We ran r²SCAN on Au3InSb (space group P-6m2) and found that its calculated E_g is 0.00 eV.
When rhombohedral Hf3Te5Se (space group R3) (using the Ti3Te5Se cell parameters) is calculated with rVV10 (remark: without LO-TO splitting), the maximum zone-center phonon frequency (no LO-TO splitting) is 198 cm⁻¹.
We ran PET-MAD-S 1.6 (machine-learned potential) on γ-tungstic oxide (+3% [010] uniaxial strain, lateral dimensions fixed) and found that its elastic strain energy is 2.414 meV/atom and its applied uniaxial stress (σ > 0 for tension) is 2.296 GPa.
We ran r2SCAN0 on trigonal InSiO3 (space group P-31m) and found that its calculated E_g is 4.38 eV.
We ran r2SCAN+SOC on orthorhombic LaGaSi (space group Pmmm) and found that its near-Fermi-level density of states (DOS, window half-width ≈ 0.2 eV) is 0.277 states/eV per atom.
We ran r2SCAN+SOC on orthorhombic BaPtInSn2 (space group Imm2) and found that its volume is 27.0 Å³/atom.
When Sc2GaC (space group P63/mmc) is calculated with GGA-PBEsol, the near-Fermi-level density of states (DOS, window half-width ≈ 0.2 eV) is 0.675 states/eV per atom.
We ran GGA-PBEsol on MgHg2ZnS4 (space group I-42m) and found that its calculated E_g is 0.79 eV.